According to r²SCAN, Pd-site Fe (FePd) in TiPd2 in I4/mmm (sublattice concentration 1/18) has a DOS within ~0.4 eV of E_F of 0.639 states/eV per atom, a spin polarization ratio near the Fermi energy of -9.31 %, a total spin moment m_s of the cell of 2.871 μB and a maximum local spin moment of 3.075 μB. According to rVV10, a neutral Se-site vacancy (VSe) (site 7 of 7) in ordered TaWS0.5Se3.5 in Pm (simulation box of 24 atoms) has a DOS within ~0.4 eV of E_F of 0.520 states/eV per atom. According to TPSS, HfFe2Al in P4/mmm has a DOS within ~0.4 eV of E_F of 0.924 states/eV per atom, a spin polarization ratio near the Fermi energy of -46.57 % and a maximum local spin moment of 0.454 μB. At the rev-vdW-DF2 level, a neutral Ba-site vacancy (VBa) (12-fold site) in Ba3Nb2S7 in I4/mmm (simulation box of 24 atoms) (remark: doubtful: the average over energy may be far from the value at the Fermi level itself, and can even change the other way) shows a DOS within ~0.4 eV of E_F of 0.266 states/eV per atom. According to HSE12s, O-site F (FO) (site 2 of 6) in NbTi3O8 in Pmm2 (sublattice concentration 1/16) has a DOS within ~0.4 eV of E_F of 0.320 states/eV per atom. According to vdW-DF3-opt1, δ-tungsten mononitride has a DOS within ~0.4 eV of E_F of 0.519 states/eV per atom. According to r²SCAN, Ga-site Si (SiGa) in Ca2AuGa in Fm-3m (sublattice concentration 1/8) has a DOS within ~0.4 eV of E_F of 0.545 states/eV per atom. At the GGA-PBEsol level, ordered Ba1.5Ca0.5SrFeO6 in P-4 (remark: doubtful) shows a DOS within ~0.4 eV of E_F of 0.513 states/eV per atom and a spin polarization ratio near the Fermi energy of -52.23 %. According to SG4, Ir-site Au (Au_{Ir}) in L12 VIr3 (sublattice concentration 1/24) has a DOS within ~0.4 eV of E_F of 0.741 states/eV per atom. At the r²SCAN level, YZrTiNi9 in R3m shows a DOS within ~0.4 eV of E_F of 1.026 states/eV per atom, an arithmetic mean of the Voigt and Reuss shear moduli of 74.13 GPa, a Young's modulus E in the Hill approximation of 195.7 GPa, a ΔH_mix relative to YZr2Ni9 (R-3m) and YTi2Ni9 (R-3m) of -1.012 meV atom⁻¹, a Poisson's ratio from the Hill-averaged bulk and shear moduli of 0.320 and a longitudinal wave speed c_L in a polycrystal of 5.902 km s⁻¹. According to N12, N-site F (FN) (site 2 of 2) in Hf4ZnN3 in P63/mmc (sublattice concentration 1/18) has a DOS within ~0.4 eV of E_F of 0.363 states/eV per atom. According to HSE, MgCo2As2 in Fmmm has a DOS within ~0.4 eV of E_F of 0.291 states/eV per atom, a spin polarization ratio near the Fermi energy of 8.09 % and a maximum local spin moment of 0.952 μB. According to HSE, Zn-site Hg (HgZn) in YHfZn2 in P4/mmm (sublattice concentration 1/16) has a DOS within ~0.4 eV of E_F of 0.475 states/eV per atom. At the HSEsol level, P-site Sn (SnP) in rock-salt indium(III) phosphide (sublattice concentration 1/27) (remark: doubtful) shows a DOS within ~0.4 eV of E_F of 0.326 states/eV per atom. At the vdW-DF2 level, Pt-site Ga (GaPt) (next to 2 Co, 4 Fe, 2 Ni and 4 Pt) in Fe4Co2Pt5Ni5 in Amm2 (sublattice concentration 1/10) shows a DOS within ~0.4 eV of E_F of 0.961 states/eV per atom, a spin polarization ratio near the Fermi energy of -54.32 %, a total spin moment m_s of the cell of 38.07 μB and a maximum local spin moment of 2.852 μB. At the DFT-LDA level, Y2TiMnGa2B in Cm shows a DOS within ~0.4 eV of E_F of 0.908 states/eV per atom, a spin polarization ratio near the Fermi energy of -15.44 % and a maximum local spin moment of 2.072 μB. According to r²SCAN, Mg-site Sn (SnMg) in MgMnP in P4/nmm (sublattice concentration 1/8) (remark: doubtful) has a DOS within ~0.4 eV of E_F of 0.449 states/eV per atom, a spin polarization ratio near the Fermi energy of 30.79 % and a total spin moment m_s of the cell of 22.12 μB. At the HISS level, TaSn2 in P3112 shows a DOS within ~0.4 eV of E_F of 0.323 states/eV per atom. According to rVV10, Se-site Cl (ClSe) in TaMo3S6Se2 in P-6m2 (sublattice concentration 1/8) has a DOS within ~0.4 eV of E_F of 0.170 states/eV per atom. According to GGA-PBEsol, Y3GaO in Pm-3m has a DOS within ~0.4 eV of E_F of 0.551 states/eV per atom. At the r2SCAN+SOC level, a neutral Si-site vacancy (VSi) in Y2Cu3Si in Fmmm (simulation box of 36 atoms) shows a DOS within ~0.4 eV of E_F of 0.585 states/eV per atom. According to GGA-PBEsol, neutral Rh on the W site (RhW) in ordered W0.5Mo0.5RhCo2 in Amm2 (simulation box of 32 atoms) has a DOS within ~0.4 eV of E_F of 0.968 states/eV per atom, a spin polarization ratio near the Fermi energy of -1.14 %, a total spin moment m_s of the cell of 9.946 μB and a maximum local spin moment of 0.826 μB. At the optB88-vdW level, Bi-site Pb (PbBi) in Ca2BiAs in P4/mmm (sublattice concentration 1/8) shows a DOS within ~0.4 eV of E_F of 0.458 states/eV per atom. According to r²SCAN, TiCu6GeSe8 in I-4m2 has a DOS within ~0.4 eV of E_F of 0.532 states/eV per atom. According to r²SCAN, a neutral Se-site vacancy (VSe) in CaCu2Bi2O4Se2 in I4/mmm (simulation box of 33 atoms) has a DOS within ~0.4 eV of E_F of 0.470 states/eV per atom. At the SCAN+rVV10 level, Ca2Pt7GaSi3 in I-4m2 shows a DOS within ~0.4 eV of E_F of 0.262 states/eV per atom. At the MS1 level, a neutral N interstitial (N_{i}) in PdIn2 in I4/mcm (simulation box of 24 atoms) shows a DOS within ~0.4 eV of E_F of 0.387 states/eV per atom. At the GGA-PBEsol level, a neutral Pt-site vacancy (VPt) (next to 2 Au and 10 Pt) in Pt3Au in Pmmm (simulation box of 32 atoms) shows a DOS within ~0.4 eV of E_F of 1.183 states/eV per atom. At the v2-sregTM level, neutral Ga on the Al site (GaAl) in Ru3GaAl2 in Cmmm (simulation box of 24 atoms) shows a DOS within ~0.4 eV of E_F of 0.762 states/eV per atom. At the rVV10 level, In3Se4 in R-3m shows a DOS within ~0.4 eV of E_F of 0.209 states/eV per atom. According to EV93, C-site B (BC) (site 2 of 4) in Nb2W5C7 in P-6m2 (B doping level: 14.3%) has a DOS within ~0.4 eV of E_F of 0.425 states/eV per atom. According to HSE, Nb2AgAuIn2 in Amm2 has a DOS within ~0.4 eV of E_F of 0.573 states/eV per atom and a ΔH_mix relative to NbAuIn (P63/mmc) and NbAgIn (P63/mmc) of -2.881 meV atom⁻¹.